According to r²SCAN, Ir on N's site in Ti2N (P42/mnm) has a local magnetic moment on Ir of 0 μ_B, a V_rel of 21.6 Å^3 and a nearest Ir–Ti separation of 2.29 Å.